Sr2CaIn3Bi6 (C2/m), +4.5% shear strain between [001] and [010]; PET-OMat-S (machine-learned potential); strain-induced change in total energy 2.346 meV/atom; shear stress component 0.527 GPa
trigonal Pt<sub>3</sub>SSe<sub>2</sub>Te<sub>3</sub> (P3m1), +3% [1-100] uniaxial strain; r2SCAN+D3(BJ); strain-induced change in total energy 7.051 meV/atom; uniaxial stress σ (positive in tension) 3.426 GPa
trigonal C<sub>2</sub>SiTi (P3m1), -1% [0001] uniaxial strain; PET-MAD-S 1.6 (machine-learned potential); strain-induced change in total energy 0.678 meV/atom; uniaxial stress σ (positive in tension) -1.753 GPa
orthorhombic AlB<sub>2</sub>N<sub>3</sub> (Imm2), -1.5% [010] uniaxial strain; r2SCAN meta-GGA; strain-induced change in total energy 3.295 meV/atom; uniaxial stress σ (positive in tension) -9.423 GPa
Heusler AlCo<sub>2</sub>Ti (Fm-3m), +1.2% equibiaxial strain in (001); SevenNet-0 (machine-learned potential); strain-induced change in total energy 1.280 meV/atom; average in-plane stress (tensile positive) 1.428 GPa
NaCl-type GaN, under uniaxial strain of +2% in the [001] direction, other dimensions fixed; DFT (PBEsol); strain-induced change in total energy 3.326 meV/atom; uniaxial stress σ (positive in tension) 6.425 GPa
scheelite-type GeO<sub>4</sub>Zr, (100)-plane biaxial strain: +1.6%, cell clamped out of plane; DFT-LDA; strain-induced change in total energy 7.867 meV/atom; average in-plane stress (tensile positive) 7.913 GPa
tetragonal Be<sub>2</sub>MgS<sub>4</sub>Zn (P-42m), +1% equibiaxial strain in (001); r2SCAN meta-GGA; strain-induced change in total energy 1.224 meV/atom; average in-plane stress (tensile positive) 1.099 GPa
delta-GaSe, under uniaxial strain of +2% in the [11-20] direction, other dimensions fixed; PBEsol+D3; strain-induced change in total energy 2.552 meV/atom; uniaxial stress σ (positive in tension) 1.859 GPa
monoclinic Ca<sub>6</sub>O<sub>2</sub>Se<sub>3</sub> (C2/m), (001)-plane biaxial strain: +1%, cell clamped out of plane; r2SCAN meta-GGA; strain-induced change in total energy 1.854 meV/atom; average in-plane stress (tensile positive) 1.278 GPa
SnGe6Si (I-4), +2% biaxial strain in the (001) plane; DFT (PBEsol); strain-induced change in total energy 6.623 meV/atom; average in-plane stress (tensile positive) 2.178 GPa
rhombohedral AlB<sub>6</sub>N<sub>4</sub>P<sub>3</sub> (R3m), +1.5% equibiaxial strain in (0001); r2SCAN meta-GGA; strain-induced change in total energy 6.415 meV/atom; average in-plane stress (tensile positive) 7.396 GPa
rocksalt BaO (Fm-3m), +0.5% equibiaxial strain in (110); DFT-LDA; strain-induced change in total energy 0.477 meV/atom; average in-plane stress (tensile positive) 0.734 GPa
RbIn4I5 (I4/m), +0.75% biaxial strain in the (001) plane; r2SCAN meta-GGA; strain-induced change in total energy 0.567 meV/atom; average in-plane stress (tensile positive) 0.271 GPa
GaAlB3N5 (R3m), -0.75% biaxial strain in the (0001) plane; DFT (PBEsol); strain-induced change in total energy 1.743 meV/atom; average in-plane stress (tensile positive) -4.827 GPa
4H-SiC (P63mc), +0.8% uniaxial strain along [11-20]; MEAM (force field); strain-induced change in total energy 0.748 meV/atom; uniaxial stress σ (positive in tension) 2.870 GPa